DFT results

Ta2O5 (space group Cmmm), +2% biaxial strain in the (001) plane, other dimensions held; LDA; energy relative to the unstrained cell 19.96 meV/atom; mean in-plane stress, positive in tension 11.24 GPa
AgSnSb (space group F$\bar{4}$3m, cubic), uniaxially strained by +2.25% along [001], zero transverse strain; LDA; energy relative to the unstrained cell 3.383 meV/atom; uniaxial stress, positive in tension 2.044 GPa
CsKNaSb (space group P$\bar{3}$m1, trigonal), -4.5% [11$\bar{2}$0] uniaxial strain; PET-OMat-S (machine-learned potential); energy relative to the unstrained cell 5.780 meV/atom; uniaxial stress, positive in tension -0.970 GPa
TiSiC$_2$ (space group R3m, rhombohedral), +2% isotropic strain within the (0001) plane; GGA-PBEsol; energy relative to the unstrained cell 11.24 meV/atom; mean in-plane stress, positive in tension 7.533 GPa